Computed values

ordered Si0.5Ge0.5O2(100) surface (#65), 9.2 Å thin film
functional: DFT (PBE)
average nearest-neighbor distance ⟨dNN⟩: 1.792 angstrom
film thickness (nucleus to nucleus): 8.682 angstrom
smallest interatomic separation: 1.716 angstrom

Si5C (P3m1), (11-20) surface, 5.4 Å film
functional: DFT (PBE)
average nearest-neighbor distance ⟨dNN⟩: 2.115 angstrom
film thickness (nucleus to nucleus): 4.603 angstrom
smallest interatomic separation: 1.625 angstrom

LuY2Ni3Sb3 (P3m1), (11-20) surface, 4.5 Å film
functional: DFT (PBE)
average nearest-neighbor distance ⟨dNN⟩: 2.544 angstrom
film thickness (nucleus to nucleus): 2.355 angstrom
smallest interatomic separation: 2.449 angstrom

ordered CdSe0.4Te0.6(010) surface (#8), 6.9 Å thin film
functional: DFT (PBE)
average nearest-neighbor distance ⟨dNN⟩: 2.700 angstrom
film thickness (nucleus to nucleus): 5.067 angstrom
smallest interatomic separation: 2.620 angstrom